DFT results

α-cristobalite SiO₂(101) at a single-silanol coverage of 4.9 groups/nm², etch step (*O)3SiF + H2S(g) → (*O)2SiF(SH) + *OH (H2S breaking the Si-O back bond), in-plane cell area of 1.63 nm² by transition-state theory on HSE06-D3(BJ)//r2SCAN+rVV10 with a CCSD(T) cluster correction (remark: r2SCAN+rVV10 missed its lab check on barriers) → log10 reaction rate (s⁻¹ per free site, from gas, 1 Torr, 25 °C) -27.7, log10 reaction rate (s⁻¹ per free site, from gas, 1 Torr, 250 °C) -15.0, log10 reaction rate (s⁻¹ per free site, from gas, 1 Torr, 600 °C) -8.1, log₁₀ of the surface reaction rate constant k (s⁻¹) from the adsorbed state at 25 °C -25.1, log₁₀ of the surface reaction rate constant k (s⁻¹) from the adsorbed state at 250 °C -9.4, log₁₀ of the surface reaction rate constant k (s⁻¹) from the adsorbed state at 600 °C -1.0